r2SCAN + SOC run on Ca4GdO(BO3)3 in Cm finished: local orbital moment on Gd with [−0.07 1 −0.07] as the spin quantisation axis = 0.017 μ_B, local orbital moment on Gd with [1 0.02 0.90] as the spin quantisation axis = 0.016 μ_B
HSE06 + SOC run on anti-Ruddlesden-Popper Ca4Sb2O in No. 139 finished: intrinsic Saa(600 K) = -375 μV K⁻¹, thermopower S (undoped, c direction, 600 K) = 476 μV K⁻¹
r2SCAN+rVV10 run on NaHg2InS4 in I-42m finished: magnitude of CQ(Hg) = 66.6 MHz, highest nuclear quadrupole resonance frequency of mercury = 33.3 MHz
r2SCAN run on Nb3O7F in No. 8 finished: rms displacement u_rms of Nb along [100] at T = 298 K = 0.054 Å, u_rms(Nb) along b at 298 K = 0.060 Å, rms vibrational amplitude of niobium in the c direction at 298 K = 0.054 Å, rms displacement u_rms of O along [100] at T = 298 K = 0.084 Å, u_rms(O) along b at 298 K = 0.089 Å, rms vibrational amplitude of oxygen in the c direction at 298 K = 0.087 Å
r2SCAN+rVV10 with HSE06 band edges run on ZnMoTeO6 in No. 18, vacancy on the Mo sublattice finished: unpaired-spin count for q = +2 = 2, unpaired-spin count for q = +1 = 1, unpaired-spin count for q = 0 = 0.00, unpaired-spin count for q = -2 = 2, unpaired-spin count for q = -6 = 0.00
r2SCAN + SOC run on Fe4NiPt4 in No. 139 finished: orbital moment of Fe for c-axis magnetisation = 0.067 μ_B, orbital moment of Ni for c-axis magnetisation = 0.051 μ_B, orbital moment of Pt for c-axis magnetisation = 0.085 μ_B, m_orb(Fe) for M ∥ a = 0.069 μ_B, m_orb(Ni) for M ∥ a = 0.017 μ_B, m_orb(Pt) for M ∥ a = 0.096 μ_B
r2SCAN run on SrMg2Au2Zn2 in No. 166 finished: Vzz(Au) = 24.0 ×10²¹ V/m², Au quadrupolar asymmetry parameter ηQ = 0.00, magnitude of CQ(Au) = 317 MHz, highest nuclear quadrupole resonance frequency of gold = 159 MHz
r2SCAN + SOC run on Tl2CaMnCl6 in No. 148 finished: orbital moment of Mn for c-axis magnetisation = 0.004 μ_B, m_orb(Mn) for M ∥ a = 0.004 μ_B
r2SCAN+rVV10 with HSE06 band edges run on Te(10-10)/Bi2Se3O10(11-1) heterointerface (remark: this method missed its lab check) finished: conduction band offset (Te relative to Bi2Se3O10) = -0.96 eV
r2SCAN run on Sr8Au2P in No. 2 finished: net spin moment = 0.00 μ_B/atom
r2SCAN run on Ti2Co2RhIrSi2 in No. 115 finished: Vzz(Ir) = -0.16 ×10²¹ V/m², Ir quadrupolar asymmetry parameter ηQ = 0.00, magnitude of CQ(Ir) = 3.09 MHz, highest nuclear quadrupole resonance frequency of iridium = 1.54 MHz
r2SCAN run on FeIr5 in No. 10 finished: Fe quadrupolar asymmetry parameter ηQ = 0.23
r2SCAN run on CuAu2Zn6 in No. 71, 197Au nuclear gamma resonance (NGR) spectrum finished: quadrupole splitting ΔEQ of Au = 1.86 mm/s, Vzz(Au) = 16.9 ×10²¹ V/m², Au quadrupolar asymmetry parameter ηQ = 0.47
r2SCAN run on Bi3IrO7 in No. 2, neutral vacancy on the Ir sublattice, Wyck. 1b, frac. coords. 0 0 0.5, Ir-rich environment (remark: ends as Bi on Ir's site beside a vacancy of Bi) finished: change in net magnetic moment = 1.2 μ_B
r2SCAN + SOC run on Fe3Co4Ir in No. 123 finished: MCA constant = 2.89 MJ/m³, E_MAE = 0.24 meV per magnetic atom
r2SCAN run on BaIr2Zn in R-3m finished: Vzz(Ir) = 15.6 ×10²¹ V/m², Ir quadrupolar asymmetry parameter ηQ = 0.00